ruthenium carbide (RuC) (Immm, no. 71) by HSE -> density of electronic states g(E) within roughly 0.2 eV on either side of the Fermi level 0.291 states/eV per atom, average Fermi velocity 6.993 10⁵ m/s
PdIr5 (P4/mmm, no. 123) by r²SCAN -> compression modulus 333 GPa
VNb2TaN4 (Pmm2, no. 25), under an applied pressure of 9 GPa by r²SCAN -> mean atomic volume 10.1 A^3/atom
AlGaCuAu (F-43m, no. 216) by r²SCAN -> mass per unit volume 9.882 g/cm^3, average distance from each atom to its closest neighbor 2.691 Å, lattice constant a 6.215 Å, average distance from the Au site to its 8 nearest neighbors 2.691 Å